PET-OMat-S+D3(BJ) (machine-learned potential) predicts that W2S3Te [#44] has an incompressibility of 53 GPa.
SevenNet-0 (machine-learned potential) gives BiIn2GaSe6 [R3] an incompressibility of 48 GPa.